[binary-encounter-Bethe (BEB) theory on G0W0 levels//ωB97X-D3(BJ)] gaseous GaMe2(tBu), name: (tert-butyl)dimethylgallium (remark: this method missed its lab check): peak electron-impact total ionization cross section (TICS) = 21.9 Å²
[binary-encounter-Bethe (BEB) theory on G0W0 levels//ωB97X-D3(BJ)] gaseous MgH, name: magnesium monohydride (remark: this method missed its lab check): peak electron-impact total ionization cross section (TICS) = 4.77 Å²
[binary-encounter-Bethe (BEB) theory on G0W0 levels//ωB97X-D3(BJ)] gaseous VF5, name: vanadium pentafluoride (remark: not checked against measurements): peak electron-impact total ionization cross section (TICS) = 9.06 Å², electron ionization (EI) cross-section peak energy = 120 eV
[binary-encounter-Bethe (BEB) theory on G0W0 levels//ωB97X-D3(BJ)] gaseous RuCp(CO)2, name: dicarbonyl(cyclopentadienyl)ruthenium (remark: not checked against measurements): peak electron-impact total ionization cross section (TICS) = 24.1 Å², electron ionization (EI) cross-section peak energy = 78 eV
[binary-encounter-Bethe (BEB) theory on G0W0 levels//ωB97X-D3(BJ)] gaseous GaCl2(NEt2), name: dichloro(diethylamido)gallium (remark: this method missed its lab check): peak electron-impact total ionization cross section (TICS) = 23.1 Å²
[binary-encounter-Bethe (BEB) theory on G0W0 levels//ωB97X-D3(BJ)] gaseous Hf(NHMe)(OMe)3, name: trimethoxo(methylamido)hafnium (remark: not checked against measurements): peak electron-impact total ionization cross section (TICS) = 25.4 Å², electron ionization (EI) cross-section peak energy = 78 eV
[binary-encounter-Bethe (BEB) theory on Hartree-Fock orbitals with an ωB97M-V threshold] gaseous SiMe3(NHMe), name: trimethyl(methylamino)silane (remark: this method missed its lab check): peak electron-impact total ionization cross section (TICS) = 17.1 Å²
[binary-encounter-Bethe (BEB) theory on G0W0 levels//ωB97X-D3(BJ)] gaseous InMe(OSiMe3), name: methyl(trimethylsiloxo)indium (remark: this method missed its lab check): peak electron-impact total ionization cross section (TICS) = 22.9 Å²